PdNi2S4 [I41/amd], neutral Ni-on-Pd antisite, 28-atom cell / TPSS / density of states within about 0.4 eV of the Fermi level: 0.591 states/eV per atom
Pd3Se [Cmcm, orthorhombic] / r2SCAN / density of states within about 0.4 eV of the Fermi level: 0.510 states/eV per atom
Al2V3Ti5N6 [P3m1, trigonal] / r2SCAN+rVV10 (remark: doubtful: the cells may be in different spin or electronic states, so their differences needn't come from the stated change) / density of states within about 0.4 eV of the Fermi level: 0.517 states/eV per atom
ZrTi6VN4 [Amm2], neutral Ti vacancy (site 2 of 3), 24-atom cell / AM05 / density of states within about 0.4 eV of the Fermi level: 0.607 states/eV per atom
Y8PtGe3Te4 [R-3m], Lu substituting for Y (next to 3 Ge and 3 Te), 1 in 16 / r2SCAN / density of states within about 0.4 eV of the Fermi level: 0.408 states/eV per atom
AlCu6Mg [P-6m2, hexagonal] / r2SCAN / density of states within about 0.4 eV of the Fermi level: 0.283 states/eV per atom
Zr3Hf4C7 [R-3m, rhombohedral], neutral missing carbon atom (site 4 of 4), 42-site supercell / MS-B86bl / density of states within about 0.4 eV of the Fermi level: 0.153 states/eV per atom
Zn6ScY [P4/mmm, tetragonal], gold atom occupying a zinc lattice site (next to 2 Sc, 2 Y and 10 Zn), 1 of 24 replaced / r2SCAN+SOC / density of states within about 0.4 eV of the Fermi level: 0.264 states/eV per atom
HfTa3C2As2 [P3m1], neutral C vacancy (next to 6 Ta), 32-atom cell / PBEsol / density of states within about 0.4 eV of the Fermi level: 0.321 states/eV per atom
SnTi4PN2 [P-6m2, hexagonal] / LDA / density of states within about 0.4 eV of the Fermi level: 0.532 states/eV per atom
GaIn3Zn4Ca2 [P-4m2, tetragonal] / r2SCAN / density of states within about 0.4 eV of the Fermi level: 0.339 states/eV per atom
ordered Sn0.375Ge0.625 [Pmm2, orthorhombic], neutral missing tin atom (site 2 of 3), 32-site supercell / r2SCAN / density of states within about 0.4 eV of the Fermi level: 0.207 states/eV per atom
Rh4MgSr2Ge3 [P-4m2, tetragonal], neutral missing germanium atom (5-fold site), 30-site supercell / r2SCAN+SOC / density of states within about 0.4 eV of the Fermi level: 0.400 states/eV per atom
W3TiN4 [Imm2, orthorhombic], neutral nitrogen interstitial, 32-site supercell / MS-PBEl / density of states within about 0.4 eV of the Fermi level: 0.335 states/eV per atom
Pd9Hf2Mg [P4/mmm, tetragonal], lithium atom occupying a palladium lattice site (site 2 of 4), 1 of 18 replaced / HISS / density of states within about 0.4 eV of the Fermi level: 0.168 states/eV per atom
W2Ta2S7Te [P3m1, trigonal], niobium atom occupying a tungsten lattice site (next to 3 S and 3 Te), 1 of 8 replaced / HSE06+D3(BJ) (remark: doubtful: the cells may differ in a second way, such as a distortion that only some of them made, so their differences needn't come from the stated change) / density of states within about 0.4 eV of the Fermi level: 0.380 states/eV per atom
Zn4Pt4Sr3 [I-42m, tetragonal], neutral missing strontium atom, 33-site supercell / HSE06 / density of states within about 0.4 eV of the Fermi level: 0.301 states/eV per atom
MgTi2Rh3 [P4/mmm], neutral Ti-on-Rh antisite (next to 4 Mg, 6 Rh and 4 Ti), 24-atom cell / optB86b-vdW / density of states within about 0.4 eV of the Fermi level: 0.840 states/eV per atom
Ca2PtNi3 [R-3m], Sr substituting for Ca, 1 in 8 / r2SCAN / density of states within about 0.4 eV of the Fermi level: 0.730 states/eV per atom
NbW3S7Te [P3m1] / rVV10 / density of states within about 0.4 eV of the Fermi level: 0.240 states/eV per atom
Pt2GeSi [Pmma] / MS2 / density of states within about 0.4 eV of the Fermi level: 0.173 states/eV per atom
Ba3FeN3 [P63/m], P substituting for N, 1 in 12 / BLYP / density of states within about 0.4 eV of the Fermi level: 0.354 states/eV per atom / net spin moment of the cell: 0.062 μB / largest spin moment on one atom: 1.578 μB
Al6Ni5Pt [Pmmm, orthorhombic], neutral interstitial oxygen atom, 24-site supercell / HSE06 / density of states within about 0.4 eV of the Fermi level: 0.260 states/eV per atom
HfTi7N8 [Cmmm], neutral Ti vacancy (site 3 of 4), 32-atom cell / r2SCAN+SOC / density of states within about 0.4 eV of the Fermi level: 0.360 states/eV per atom
TaSiTe [P4/nmm, tetragonal], iodine atom occupying a tellurium lattice site, 1 of 8 replaced / r2SCAN+rVV10 / density of states within about 0.4 eV of the Fermi level: 0.437 states/eV per atom
Y2SnN [R-3m] / vdW-DF-cx / density of states within about 0.4 eV of the Fermi level: 0.308 states/eV per atom
Ga7Ni5Sc [C2, monoclinic], neutral missing gallium atom (next to 7 Ga, 6 Ni and 1 Sc), 26-site supercell / r2SCAN (remark: doubtful: the average over energy may be far from the value at the Fermi level itself, and can even change the other way) / density of states within about 0.4 eV of the Fermi level: 0.431 states/eV per atom
SrAuAg [Pnma], Ca substituting for Sr, 1 in 8 / r2SCAN / density of states within about 0.4 eV of the Fermi level: 0.324 states/eV per atom
Ag7Au2 [P-31m, trigonal] / vdW-DF / density of states within about 0.4 eV of the Fermi level: 0.245 states/eV per atom
AgZrHf [P4/nmm, tetragonal], neutral missing zirconium atom, 24-site supercell / MS1 / density of states within about 0.4 eV of the Fermi level: 0.941 states/eV per atom
FeSrBaO4 [Cmcm, orthorhombic] / HSE06 / density of states within about 0.4 eV of the Fermi level: 0.062 states/eV per atom / largest spin moment on one atom: 3.603 μB
Sr2Ir3AgGa4 [P-4m2] / r2SCAN / density of states within about 0.4 eV of the Fermi level: 0.445 states/eV per atom